Task: estimate the DFT-r2SCAN result for the (105) surface plane of In16O17 (I-4m2, tetragonal).
Answer: surface energy 0.75 J/m2

Q: What does DFT-r2SCAN give for the (210) surface of Pt2HgSb (Pbcm)?
A: The work function is 4.71 eV.

Task: estimate the DFT-r2SCAN result for GaGe2 (Pmma, orthorhombic).
Answer: density 5.54 g/cm³, cohesive energy 3.41 eV/atom and states at Fermi level 0.243 per eV per atom

Task: estimate the r²SCAN+rVV10 result for the (110) surface of SrNd2Te4 (P2/m).
Answer: surface energy 0.55 J/m2

Task: estimate the DFT-r2SCAN result for YbPdSn2 (Cmcm, orthorhombic).
Answer: net magnetic moment 0.00 μB/atom

In the lab, Mo (Im-3m) shows a resistivity of 5.3 μΩ cm (bcc, bulk).
Q: What does phonons alone in r²SCAN, at 300 K give for Mo (Im-3m)?
A: The mean free path of electrons at 300 K in r2SCAN, with any correction for spin-orbit coupling is 13.1 nm and the phonon-limited resistivity at 300 K is 5.46 μΩ cm.

Task: estimate the DFT-r2SCAN result for MgGa2SiAs4 (I-4, tetragonal) (carriers: electrons, per-atom: 0.1) (remark: the doped crystal may be unstable).
Answer: superconducting temperature with 0.1 electrons per atom in r2SCAN 4.3 K, superconducting temperature by anisotropic theory with 0.1 electrons per atom in r2SCAN 4.4 K, electron-phonon coupling λ with 0.1 electrons per atom in r2SCAN 0.69 and logarithmic mean energy of the phonons that couple with 0.1 electrons per atom in r2SCAN 12.5 meV

Task: estimate the r²SCAN+U result for Cd2NiMnO4 (P2/c, monoclinic).
Answer: shear modulus 64 GPa and Young's modulus 169 GPa